Calculated properties

Within r2SCAN meta-GGA, Mn at the Σ7 (321)[-111] symmetric tilt grain boundary in fcc Rh (one solute atom per 0.81 nm²) (remark: this method missed its lab check) is found to have a ΔE_seg for the most stable segregation site, bulk Rh substitutional reference (negative = attractive) of -0.07 eV.